[r2SCAN+rVV10//rev-vdW-DF2] Si3H8* on Cl-precovered Ni-terminated δ-Ni2Si(100) (cell axes ordered b < a < c, 5.7 Cl per nm²), supercell area of 1.05 nm² (remark: the same calculation in rev-vdW-DF2 missed its lab check on clean surfaces; an adsorbed state may be short-lived; it may split as it lands; an adsorbate has partly split): ΔE_ads relative to the clean surface (positive = weaker adsorption) = 2.09 eV